transition-state theory on rev-vdW-DF2//r2SCAN+rVV10 (no better than guessing on published processes) run on uncovered TiN(100) vs. amorphous Si3N4 functionalized with NH2 at 4.3/nm² and NH at 4.3/nm², initial uptake of bis(ethylcyclopentadienyl)ruthenium after the inhibitor bis(dimethylamino)dimethylsilane (100 Pa; a layer with a one-molecule gap in each cell wherever it stays), precursor gas at 10 Pa (remark: this method missed its lab check on sticking probabilities; first steps on ideal surfaces, not a film's selectivity; one patch of a glass that a learned potential made; the limits are for a further step that takes 1 s or no time; the slab has a lower form; this approach missed its lab check on selectivity; uptake on Si3N4 is rough; uptake on TiN(100) is rough) finished: lower-bound estimate of the decadic logarithm of the uptake-rate ratio of TiN(100) to Si3N4 at 150 °C = 14.8, lower-bound estimate of the decadic logarithm of the uptake-rate ratio of TiN(100) to Si3N4 at 250 °C = 12.1, lower-bound estimate of the decadic logarithm of the uptake-rate ratio of TiN(100) to Si3N4 at 350 °C = 10.2, upper bound on log10(r_TiN(100)/r_Si3N4) at 150 °C = 18.7, upper bound on log10(r_TiN(100)/r_Si3N4) at 250 °C = 15.2, upper bound on log10(r_TiN(100)/r_Si3N4) at 350 °C = 12.9